First-principles data

Interstitial Cu in monoclinic HfO2 in P21/c (charge 0, spin 1/2, about C1 symmetry, nucleus: O with 4 Hf at 2.09 to 2.30 Å and 1 Cu at 2.20 Å, 2.2 Å from the atom with the most spin) was studied in r²SCAN on HSE06 geometries (remark: this charge is never the stable one; in a test radical the isotropic part was over 25% off the all-electron value), where its isotropic ¹⁷O hyperfine coupling a equals -59.1 MHz and its axial ¹⁷O hyperfine coupling b (A∥ = a + 2b) equals -10.6 MHz.
N_{O}–Zn_{i} in wurtzite zinc oxide (charge +2, spin 1/2, about C1 symmetry, nucleus: O with 4 Zn at 1.92 to 2.02 Å, 3.22 Å from the atom with the most spin) was studied in PBEsol on HSE06 geometries, where its isotropic ¹⁷O hyperfine coupling a equals -2.10 MHz, its axial ¹⁷O hyperfine coupling b (A∥ = a + 2b) equals -6.86 MHz, its quadrupole coupling eQVzz/h of ¹⁷O equals -0.93 MHz and its net spin on the atom (in its Voronoi cell) equals 0.041 electrons.
Within r²SCAN on HSE06 geometries, a Fe_{Ti} center in rutile titanium dioxide (charge +2, spin 2, about Cs symmetry, nucleus: O with 1 Fe at 1.90 Å and 2 Ti at 2.21 to 2.23 Å, 1.9 Å from the atom with the most spin) (remark: in a test radical the isotropic part was over 25% off the all-electron value) is found to have an isotropic ¹⁷O hyperfine coupling a of -22.2 MHz and an axial ¹⁷O hyperfine coupling b (A∥ = a + 2b) of -26.2 MHz.
Within DD-PBE0 on HSE06 geometries, As_{Si}–C_{Si} in quartz (silica) in P3221 (charge 0, spin 1/2, about C1 symmetry, nucleus: O with 1 Si at 1.62 Å and 1 As at 1.73 Å, 1.73 Å from the atom with the most spin, the higher in isotropic coupling's size of 2 such) (remark: this charge is never the stable one) is found to have an isotropic ¹⁷O hyperfine coupling a of -20.3 MHz, an axial ¹⁷O hyperfine coupling b (A∥ = a + 2b) of -8.24 MHz, a quadrupole coupling eQVzz/h of ¹⁷O of -8.18 MHz and a net spin on the atom (in its Voronoi cell) of 0.041 electrons.
Within PBEsol on HSE06 geometries, a vacancy of Al in alpha-Al2O3 in R-3c (charge +2, spin 3/2, about C1 symmetry, nucleus: O with 4 Al at 1.88 to 2.04 Å, 5.12 Å from the atom with the most spin) (remark: a lower, rearranged state exists; the state is in doubt) is found to have an isotropic ¹⁷O hyperfine coupling a of -5.75 MHz, an axial ¹⁷O hyperfine coupling b (A∥ = a + 2b) of -11.1 MHz and a net spin on the atom (in its Voronoi cell) of 0.205 electrons.
Within HSE06, a Si_{Hf} center in zircon-type hafnium silicate (charge -1, spin 1/2, about C1 symmetry, nucleus: O with 1 Si at 1.61 Å and 1 Hf at 2.02 Å, 2.52 Å from the atom with the most spin) is found to have an isotropic ¹⁷O hyperfine coupling a of -21.4 MHz, an axial ¹⁷O hyperfine coupling b (A∥ = a + 2b) of -4.70 MHz, a quadrupole coupling eQVzz/h of ¹⁷O of -3.39 MHz, a field-gradient asymmetry η of 0.33, a net spin on the atom (in its Voronoi cell) of 0.035 electrons and a net s spin on the atom (in its PAW sphere) of 0.002 electrons.
Within r²SCAN on HSE06 geometries, F_{O}–F_{i} in InGaZnO4 (IGZO) in P2/m (Ga and Zn ordered in rows, charge +2, spin 1, on the O site with 2 Ga and 2 Zn at a mean 1.99 Å, about C1 symmetry, nucleus: O with 1 Ga at 1.90 Å and 2 Zn at 2.00 Å, 6.61 Å from the atom with the most spin) (remark: the defect's images may have set the spin's place; in a test radical the isotropic part was over 25% off the all-electron value) is found to have an isotropic ¹⁷O hyperfine coupling a of -40.3 MHz and an axial ¹⁷O hyperfine coupling b (A∥ = a + 2b) of -32.9 MHz.
Within PBEsol on HSE06 geometries, a V_{Ge} center in alpha-quartz germanium dioxide in P3121 (charge -3, spin 1/2, about C1 symmetry, nucleus: O with 2 Ge at 1.74 to 1.75 Å, 2.95 Å from the atom with the most spin) (remark: this charge is never the stable one; another electronic state than HSE06's) is found to have an isotropic ¹⁷O hyperfine coupling a of 1.28 MHz, an axial ¹⁷O hyperfine coupling b (A∥ = a + 2b) of -0.50 MHz, a quadrupole coupling eQVzz/h of ¹⁷O of -7.40 MHz and a net spin on the atom (in its Voronoi cell) of 0.000 electrons.
Within PBEsol on HSE06 geometries, a Ga_{Hf} center in ordered Hf0.5Zr0.5O2 in Pc (polar orthorhombic phase, Hf and Zr in alternate (001) planes, charge +1, spin 1, about C1 symmetry, nucleus: O with 1 Hf at 2.05 Å and 2 Zr at 2.05 to 2.17 Å, 2.77 Å from the atom with the most spin) (remark: a lower, rearranged state exists) is found to have an isotropic ¹⁷O hyperfine coupling a of -2.38 MHz, an axial ¹⁷O hyperfine coupling b (A∥ = a + 2b) of -4.24 MHz, a quadrupole coupling eQVzz/h of ¹⁷O of -1.66 MHz and a net spin on the atom (in its Voronoi cell) of 0.052 electrons.
C on O's site next to F on O's site in β-Ga2O3 in C2/m (charge 0, spin 1/2, on the O site with 3 Ga at a mean 1.91 Å and the O site with 3 Ga at a mean 1.87 Å, about C1 symmetry, nucleus: O with 3 Ga at 1.87 to 1.93 Å, 3.04 Å from the atom with the most spin) was studied in DD-PBE0 on HSE06 geometries (remark: this charge is never the stable one), where its isotropic ¹⁷O hyperfine coupling a equals -6.05 MHz, its axial ¹⁷O hyperfine coupling b (A∥ = a + 2b) equals -2.24 MHz, its quadrupole coupling eQVzz/h of ¹⁷O equals 4.99 MHz and its net spin on the atom (in its Voronoi cell) equals 0.012 electrons.